Calculated properties

Within RPBE//r2SCAN+rVV10, the reaction O-WF5* + H2O → O-WF4(OH)* + HF (co-reactant's ligand exchange; following O-H* + WF6 → O-WF5* + HF; the grafted W is bonded to one O of the surface) on OH-terminated α-cristobalite SiO$_{2}$(101), 4.9 single SiOH/nm² (surface supercell of 1.63 nm²) (remark: r2SCAN+rVV10 missed its lab check on barriers) is found to have an E$_{a}$ from the adsorbed state of 1.30 eV, an apparent activation energy (TS relative to the separated reactants) of 0.91 eV, a reverse barrier from the adsorbed products of 0.00 eV and an overall energy barrier including desorption (largest rise from any state to a later one) of 1.30 eV.
The etch step Cl2(g) → Cl (on a further H) + Cl (on the site's own Si and its neighbour Si), with the surface's Si-Si (the named bond) and Si-H parted, which frees HCl (the first reaction of Cl2 near the Si-Si chain bond of (*Si)(*SiH)SiCl2; once the site has reacted with 1 HCl) on hydrogen-terminated silicon (110) with one Si-H bond per top-layer atom (in-plane cell area of 1.25 nm²) was studied in rev-vdW-DF2//r2SCAN+rVV10 (remark: r2SCAN+rVV10 missed its lab check on barriers; another bond may react more easily), where its E$_{a}$ (from the adsorbed state) equals 0.32 eV, its E(TS) − E(separated reactants) equals 0.04 eV, its reverse barrier equals 0.74 eV and its effective barrier (largest energy rise from an earlier to a later state along the pathway) equals 0.32 eV.